Computed values

Compound & Symmetry & Method & Remark & Energy of formation [eV/atom] & experiment \\
\hline
tetragonal barium titanium oxide & #99 & r²SCANh & - & -3.4 & formation enthalpy -1659.8 kJ/mol (298 K) \\
spinel Sn3N4 & Fd-3m & BEEF-vdW & - & 0.3 & - \\
rock-salt barium monoselenide & - & rev-vdW-DF2 & - & -2.1 & formation enthalpy -89 kcal/mol, or -1.93 eV/atom (298.15 K) \\
Cs$_{2}$Se$_{8}$Sn$_{3}$Zn & #19 & r²SCAN+D3 & - & -0.8 & - \\
As$_{2}$Mn$_{2}$Zn & #164 & GGA-PBEsol & - & 0.1 & - \\
indium monobromide & #63 & HSEsol & - & -0.7 & formation enthalpy -173.8 kJ/mol (298 K) \\
BaO$_{9}$Te$_{4}$ & #15 & r²SCAN+D3 & - & -1.5 & - \\
Ge$_{2}$Na$_{2}$S$_{6}$Zn & #9 & revPBE & it relaxed far from the starting structure & -0.7 & - \\
Ga$_{3}$Ge$_{2}$Nd$_{3}$O$_{10}$S$_{3}$ & #190 & HSEsol & - & -2.3 & - \\
AlB2-type chromium diboride & - & PET-OMat (a learned potential that was trained on PBE), at its own relaxed structure and not DFT's & - & -0.3 & formation enthalpy -125.5 kJ/mol (hexagonal, 298 K) \\
Pb4(BO3)2(SO4) & P21/c & r²SCAN+rVV10, corrected for spin-orbit coupling & - & -1.8 & - \\
LiOH & P4/nmm & BEEF-vdW & - & -1.6 & formation enthalpy -116.1 kcal/mol \\